Calculated properties

We ran TM on lead incorporated on the aluminum sublattice (Pb_Al) in Al1 Pd3 (space group I4/mcm, #140) (1/8 substitution) (remark: doubtful: it includes the strain energy of another functional's geometry) and found that its energy of substitution is 1.63 eV.

We ran r²SCAN+rVV10 on phosphorus incorporated on the oxygen sublattice (P_O) (3-fold site) in Co1 O4 S1 (space group Pnma, #62) (1/32 substitution) (remark: not the ground state) and found that its energy of substitution is 5.02 eV.

When silicon incorporated on the bismuth sublattice (Si_Bi) in Bi1 Ca4 I1 Te2 (space group I4/mmm, #139) (1/4 substitution) is calculated with r2SCAN (remark: doubtful), the energy of substitution is 2.38 eV.

When beryllium incorporated on the ruthenium sublattice (Be_Ru) in B2 TiRu (1/16 substitution) is calculated with MACE-MPA-0 (machine-learned potential), the energy of substitution is 1.57 eV.